Calculated properties

disordered RuO₂ adlayer on Ru(0001) with surface OH coverage of 3.8 per nm² (model of native RuOx on Ru), acetic acid adsorbed, 1.57 nm² cell by r2SCAN+rVV10 (remark: one patch of a glass that a learned potential made) → adsorption-induced change in cell dipole moment, positive with the positive end outward 0.32 e Å, ΔΦ_ads -0.36 eV, zero-point energy correction to the adsorption energy 0.04 eV, harmonic-limit adsorption entropy at 250 °C, 1 bar -180 J/(mol K)
gaseous Ru(C2H4)(CO)⁻, doublet, anion of: carbonyl(ethylene)ruthenium by ωB97X-D3(BJ) → zero point energy (ZPE) 1.618 eV
hydroxylated (1̄11) surface of monoclinic HfO₂ with 2.3 terminal and 2.3 bridging OH groups per nm², N atom (in C3H9HfNO; bonded to 2 C and Hf) of the adsorbed product of the step (O)2Hf(NEtMe)2* + H2O → (O)2Hf(NEtMe)(OH)* + HNEtMe (earlier: Hf(NEtMe)4 binds at O-H and loses NEtMe as HNEtMe, then the grafted group loses NEtMe as HNEtMe to another O-H), coverage 0.76 per nm² by r2SCAN ΔSCF on r2SCAN+rVV10 geometries (remark: not checked against measurements; the product may have lower forms) → N 1s core-level shift relative to N bonded to 2 C and one Hf in gas-phase Hf(NEtMe)4 -0.08 eV, N 1s initial-state shift vs. N bonded to 2 C and Hf in TEMAHf vapor 0.62 eV, final-state contribution to the N 1s core-level shift relative to N bonded to 2 C and Hf in gas-phase Hf(NEtMe)4 -0.70 eV
loss of F⁻ from RhF₃ on gas-phase electron attachment to leave neutral RhF₂ by PBE0-D3(BJ)//ωB97X-D3(BJ) (remark: not checked against measurements) → thermodynamic threshold energy at 0 K -0.70 eV
gaseous WF2(OH)4 by PBE0-D3(BJ) → molecular dipole moment 0.89 D, ε_HOMO -9.43 eV, calculated HOMO–LUMO gap 6.56 eV, zero-point vibrational correction 157.1 kJ/mol, S° at T = 298 K 409 J/(mol K), harmonic frequency of the mode with the highest IR intensity 3893 1/cm
Pd adatom on the Fe₂P-type Pd₂Si(112̄0) surface with Pd termination, ideal cut, lowest-energy termination by RPBE + transition-state theory with r2SCAN vibrations (remark: the same calculation in r2SCAN missed its lab check on pure metals' adatoms; the vibrations may not be converged with the k-points; this ideal face wouldn't be stable in equilibrium; the crystal distorts easily, so it may depend on the cell; may be far off, as the crystal is nearly unstable; an unusually small prefactor, for which the harmonic approximation is untested) → lg D_defect (D in cm²/s, 300 °C, along [001]) -10.9
ordered Hf₀.₅Zr₀.₅O₂ (space group Pc), nitrogen substituting for oxygen, polar orthorhombic phase, Hf and Zr in alternate (001) planes, charge 0, spin 1/2, on the O site with 2 Hf and 1 Zr at a mean 2.11 Å, about C1 symmetry by r2SCAN on HSE06 geometries (remark: this charge is never the stable one) → spin population summed over all Hf atoms -0.01 electrons, spin population summed over all N atoms 0.82 electrons, spin population summed over all O atoms 0.20 electrons, spin population summed over all Zr atoms -0.01 electrons
aqueous oxidation of the Si-As bond of Si(OH)3-AsH2 (a cluster model of arsenic-doped silicon) by HO2⁻, 3 further explicit waters, etchant at 1 mol/L, multistep oxidation by LC-ωPBE-D3(BJ)/SMD//B3LYP-D4 (remark: this method missed its lab check; the change with temperature is unreliable) → log10 of the Eyring rate constant per bond (s⁻¹) at 80 °C and 1 M etchant 3.7
Cu atom occupying one Al site at a Σ11 (113)/[11̄0] symmetric tilt grain boundary in Cu3Au-type Al₃Sc, substituting for Al 3.8 Å from the boundary plane, one solute atom per 1.11 nm² by DFT (r2SCAN) (remark: not checked against measurements) → ΔE_seg from a substitutional site in bulk Al₃Sc (negative = attractive) 0.17 eV
a-InGaZnO₄ (low density, 5.24 g/cc), Ga atom (bonded to 4 O; 3.53 Å from the defect) at an O vacancy holding one H (charge -1; as H on metal; the missing O was bonded to 2 In and 2 Zn; nearest metals In at 1.5 Å, In at 2.1 Å, Zn at 2.5 Å, Zn at 2.6 Å and Ga at 3.9 Å) by LAK on r2SCAN geometries (remark: such values missed their lab check; a learned potential made the glass; metals trap two of the electrons, and in HSE06 such forms are almost never as stable as charge +1) → ⁷¹Ga quadrupole coupling constant (C_Q) 17.1 MHz
a single Ru adatom on Cu(110) under 3% of biaxial compression by r2SCAN+rVV10 (remark: this method missed its lab check on metal adatoms; the adatom is metastable, as it's lower once it enters or rearranges the surface) → ΔE_ads from the free atom (negative = exothermic) -4.424 eV
δ′-niobium nitride (space group P6₃/mmc), r2SCAN structure by r2SCAN + Boltzmann transport with a constant mean free path (remark: not checked against measurements) → orbital MR (B ⊥ I, Bλ = 100 T nm, three-axis average) 0.31 %, orbital MR (B ⊥ I, Bλ = 1000 T nm, three-axis average) 21 %, relative resistivity change from orbital motion in a longitudinal magnetic field, averaged over three axes at Bℓ = 100 T nm 0.016 %, relative resistivity change from orbital motion in a longitudinal magnetic field, averaged over three axes at Bℓ = 1000 T nm 0.69 %
substitutional Mn on the Ir site at the Σ3 (112)[11̄0] symmetric tilt grain boundary of CsCl-type IrAl, one solute atom per 0.88 nm² by DFT (r2SCAN) (remark: not checked against measurements) → segregation energy at the most stable site, relative to a substitutional site in bulk IrAl (negative = favorable segregation) 0.08 eV
thermal ALD of RuAl on Al-terminated RuAl(100) from Ru(chd)(CO)3, then Al(N(CH3)2)3, then H2, doses: 10 Pa for 2 s then 100 Pa for 10 s then 100 Pa for 10 s, with 5 s purges, chd: 1,3-cyclohexadiene by a mean-field microkinetic model on optB88-vdW//rev-vdW-DF2 (worse than guessing on published processes) (remark: this model missed its lab check; growth from the precursor alone may be false; the model has no sink for the precursor's carbon, so any that stays limits growth; no growth of RuAl, with solid C favoured; that may be false, as this functional puts deposition too far uphill; not yet steady) → net number of Al atoms deposited per unit area per cycle at 200 °C 0.042 atoms/nm², net number of Ru atoms deposited per unit area per cycle at 200 °C 0.00 atoms/nm²
tetragonal (P42/nmc) HfO₂ with uncompensated O vacancies on 6.25% of the O sites, stress-free, Hf32O60 cell by DFT-PBEsol (remark: the same calculation in r2SCAN+rVV10 missed its lab check; the tetragonal cell is distorted, and is tetragonal only on average; the gap is narrow, which makes responses unsure) → tr(ε^S)/3 (static, relative) 39.6, ε_min^S (static, smallest principal value) 22.1, ε2^S (static, ε1^S ≤ ε2^S ≤ ε3^S, principal values) 39.5, largest principal low-frequency dielectric constant, clamped (fixed strain) 57.2
gas-phase reaction Co(acac)(C2H4)2 → Co(acac)(C2H4) + C2H4, acac: acetylacetonato by a collision-limit estimate on ωB97M(2)//PBE0-D3(BJ) (remark: not checked against measurements; a ground state's spin is unsure) → common logarithm of an upper bound on the high-pressure-limit rate constant in s⁻¹ at 200 °C 10.8, common logarithm of an upper bound on the high-pressure-limit rate constant in s⁻¹ at 300 °C 12.1, common logarithm of an upper bound on the high-pressure-limit rate constant in s⁻¹ at 400 °C 13.0
layered hexagonal (held flat) AlN with Zn on 8.33% of the cation sites and Zr on 8.33% of the cation sites, stress-free, one quasi-random Al40Zn4Zr4N48 cell by r2SCAN+rVV10 → average QTAIM atomic charge of Al 2.52 e, average QTAIM atomic charge of Zn 1.15 e, average QTAIM atomic charge of Zr 2.32 e, average QTAIM atomic charge of N -2.39 e
e + GaCl₂(AsH₃) → Cl + GaCl(AsH₃)+ + 2e (dissociative ionization, gas phase) by ωB97M-V//ωB97X-D3(BJ) (remark: not checked against measurements) → thermodynamic threshold energy at 0 K 10.64 eV
methylated amorphous SiO2 (a model of SiOCH), with 2.8 Si-CH3 and 1.4 OH per nm², tricarbonyl(trimethylenemethane)ruthenium adsorbed on a full inhibitor layer of HCOOH (bound by HCOOH + OH* → CHO2* + H2O; 1.4 per nm²), 1.45 nm² cell by transition-state theory on r2SCAN+rVV10 (remark: not checked against measurements; one patch of a glass that a learned potential made; the slab may have a lower form; with estimated vibrations) → decadic logarithm of the molecular desorption rate constant in s⁻¹ at 150 °C 12.7
CoCl₂ (101̄4), reaction Co* + 2 Cl* + HBr(g) → Co vacancy + CoClBr(g) + HCl(g) at a top Co atom (originally bonded to 5 Cl), 1.49 nm² cell by r2SCAN+rVV10 (remark: this method missed its lab check on which materials etch) → overall reaction energy, normalised to the number of atoms removed 2.72 eV
benzotriazole adsorbed on 4H-SiC(0001), with one OH on each top Si atom, coverage 1.02 per nm², intact by RPBE-D3//r2SCAN+rVV10 (remark: not checked against measurements; an idealized termination) → E_ads (negative for stable adsorption) -0.59 eV
TiC (titanium carbide) (space group Fm3̄m), gold substituting for carbon, rich limits set by the pure elements or spontaneous vacancies, ignoring other compounds by DFT (r2SCAN) (remark: not checked against measurements) → solution energy of Au under Ti-rich conditions, relative to bulk Au 4.04 eV, solution energy of Au under C-rich conditions, relative to bulk Au 4.84 eV
sinoite (disilicon dinitride oxide), complex formed by fluorine substituting for oxygen and fluorine substituting for oxygen, charge 0, atom: F with 2 Si at 1.76 to 1.81 Å, part of the defect by PBEsol ΔSCF on r2SCAN geometries (remark: such values missed their lab check, which had only other elements) → F 1s binding energy minus that of fluorine substituting for oxygen in charge state +1 -0.75 eV
Ta (space group Im-3m), free-standing 1.81 nm thick (111) film, 19 atomic layers, 300 K, current along [10-1] by DFT (r2SCAN) (remark: not checked against measurements; magnetic here, unlike the bulk, perhaps spuriously; functionals differ widely on its moments) → ballistic Landauer conductance per unit width at μ − EF = -0.2 eV 18.6 G₀/nm, ballistic Landauer conductance per unit width at μ − EF = -0.1 eV 16.0 G₀/nm, ballistic Landauer conductance per unit width at μ − EF = +0.1 eV 14.7 G₀/nm, ballistic Landauer conductance per unit width at μ − EF = +0.2 eV 13.6 G₀/nm